Calculated properties

HSE06-D3(BJ)//r2SCAN+rVV10 gives the reaction Ga-O-H* + Ti(OMe)4 → Ga-O-Ti(OMe)3* + MeOH (next cycle's ligand exchange; following O-H* + GaMe3 → O-GaMe2* + CH4 and then O-GaMe2* + H2O → O-GaMe(OH)* + CH4 and then O-GaMe(OH)* + H2O → O-Ga(OH)2* + CH4; the grafted Ga is bonded to one O and one OH of the surface) on α-cristobalite SiO$_{2}$(101) at a hydroxyl coverage of 4.9 nm⁻² (one OH per silanol Si) (periodic cell with a 1.63 nm² cross section) (remark: not checked against measurements; includes a rearrangement of the surface; other bonds change too; the reference surface relaxed to a lower form; the starting fragment isn't quite the equation's) an adsorption energy before reaction (negative if bound) of -1.55 eV.